Calculated properties

PBEsol ΔSCF on r²SCAN+rVV10 geometries predicts that a Br atom (in Br2HHfO; bonded to Hf; one of 2 alike) of the adsorbed product of the step O-HfBr3* + H2O → O-HfBr2(OH)* + HBr (earlier: HfBr4 binds at O-H and loses Br as HBr) on hydroxylated α-cristobalite SiO₂(101) (single silanols, 4.9 OH/nm²) (surface coverage 0.61 nm⁻²) (remark: its lab check passed, but had no case like this; the product may have lower forms) has a Br 3d5/2 BE (vs. E_vac of the adsorbate-free surface, one-point calibration to experiment) of 74.52 eV.

PBEsol ΔSCF on r²SCAN+rVV10 geometries gives a Br atom (bonded to 2 Ru and Al of the surface) of reacted HBr (split into Br (on Al and Ru) and H (on Ru)) on clean RuAl(110) (surface coverage 1.00 nm⁻²) (remark: its lab check passed, but had no case like this; other products may be lower) a Br 3d5/2 binding energy (referenced to the Fermi level, calibrated to one measured line) of 69.16 eV.

RPBE ΔSCF on r²SCAN+rVV10 geometries gives a Br atom (bonded to 3 Ir of the surface) of adsorbed atomic Br on pristine Ir(111) (surface coverage 0.98 nm⁻²) a Br 3d5/2 binding energy (referenced to the Fermi level, calibrated to one measured line) of 69.38 eV.

r²SCAN ΔSCF on r²SCAN+rVV10 geometries predicts that a Br atom (bonded to Hf, and to Al of the surface) of intact adsorbed HfBr4 on amorphous Al₂O₃ with 7.2 OH groups/nm² (surface coverage 0.90 nm⁻²) (remark: its lab check passed, but had no case like this; one small patch, and a learned potential made the glass; the surface is metastable, as it has a lower form; a bond of the surface opens) has a Br 3d5/2 BE (vs. E_vac of the adsorbate-free surface, one-point calibration to experiment) of 73.81 eV.

HSE06 ΔSCF on r²SCAN+rVV10 geometries gives a Br atom (in Br2HHfO; bonded to Hf, and to Hf of the surface; one of 2 alike) of the adsorbed product of the step O-HfBr3* + H2O → O-HfBr2(OH)* + HBr (earlier: HfBr4 binds at O-H and loses Br as HBr) on hydroxylated (1̄11) surface of monoclinic HfO₂ with 2.3 terminal and 2.3 bridging OH groups per nm² (surface coverage 0.76 nm⁻²) (remark: its lab check passed, but had no case like this; the product may have lower forms) a Br 3d5/2 BE (vs. E_vac of the adsorbate-free surface, one-point calibration to experiment) of 73.95 eV.

RPBE ΔSCF on r²SCAN+rVV10 geometries predicts that a Br atom (bonded to Ta of the surface) of reacted HBr (split into Br (on Ta) and H (on Ta)) on distorted, bare (100) slab of cubic TaN (surface coverage 0.65 nm⁻²) (remark: its lab check passed, but had no case like this; the thin slab distorts; the surface is metastable, as it has a lower form; the slab is probably too thin, so it may be 0.4 eV off; other products may be lower) has a Br 3d5/2 binding energy (referenced to the Fermi level, calibrated to one measured line) of 68.86 eV.

HSE06 ΔSCF on r²SCAN+rVV10 geometries gives a Br atom (bonded to Zr of the surface; accepting 2 H bonds from O) of reacted HBr (split into Br (on Zr) and H (on O)) on surface-hydroxylated m-ZrO₂(1̄11) (4.5 OH_br/nm²) (surface coverage 0.75 nm⁻²) (remark: its lab check passed, but had no case like this; other products may be lower) a Br 3d5/2 BE (vs. E_vac of the adsorbate-free surface, one-point calibration to experiment) of 73.23 eV.

HSE06 ΔSCF on r²SCAN+rVV10 geometries predicts that a Br atom (bonded to Si of the surface) of reacted HBr (split into Br (on Si) and H (on Si)) on unpassivated silicon (100) in the p(2×2) tilted-dimer structure (surface coverage 0.85 nm⁻²) (remark: its lab check passed, but had no case like this; other products may be lower) has a Br 3d5/2 BE (vs. E_vac of the adsorbate-free surface, one-point calibration to experiment) of 74.13 eV.

PBEsol ΔSCF on r²SCAN+rVV10 geometries predicts that a Br atom (bonded to 3 Cu of the surface; one of 2 alike) of reacted GeBr4 (split into Br2Ge (on Cu) and 2 × Br (on Cu)) on pristine Cu(111) (surface coverage 1.14 nm⁻²) (remark: its lab check passed, but had no case like this; other products may be lower) has a Br 3d5/2 binding energy (referenced to the Fermi level, calibrated to one measured line) of 68.77 eV.

PBEsol ΔSCF on r²SCAN+rVV10 geometries predicts that a Br atom (bonded to 3 Rh of the surface; one of 3 alike) of reacted SiBr4 (split into BrSi (on Rh) and 3 × Br (on Rh)) on pristine Rh(111) (surface coverage 1.01 nm⁻²) (remark: its lab check passed, but had no case like this; other products may be lower) has a Br 3d5/2 binding energy (referenced to the Fermi level, calibrated to one measured line) of 69.13 eV.

RPBE ΔSCF on r²SCAN+rVV10 geometries predicts that a Br atom (bonded to Hf, and to 3 Mo of the surface; one of 2 alike) of intact adsorbed HfBr4 on pristine Mo(110) (surface coverage 0.89 nm⁻²) (remark: its lab check passed, but had no case like this; partly dissociated, with a bond stretched by over 18%) has a Br 3d5/2 binding energy (referenced to the Fermi level, calibrated to one measured line) of 69.98 eV.